Computed values

compound & symmetry & case & theory & M$_{tot}$ per cell [μB] & max. atomic spin moment m$_s$ [μB] \\
\hline
Sc$_2$H$_3$P$_3$O$_9$ & P6$_3$/m & neutral scandium vacancy (V$_{Sc}$), 34 atoms/cell & DFT-PBE & 3 & 0.370 \\